Formula  Case  Functional  Remark  ε(0/-1) − E$_{VBM}$, a-In$_{2}$O$_{3}$ [eV]
oxygen vacancy with incorporated nitrogen near the interface between amorphous HfO$_{2}$ and the amorphous In$_{2}$O$_{3}$ beneath it  5.4 Å deep in a-HfO$_{2}$, measured from interface 1  HISS  one site in one model; a metastable level in HSE06; the same calculation in HSE06 missed its lab check  1.72